Ge3TiO8 (Pmmm, orthorhombic), on the lattice of Ge3SiO8
functional: HSE06
computed bandgap energy: 3.32 eV

Al4BiAsSb2 (R3m)
functional: mBEEF
computed E_g^dir: 0.521 eV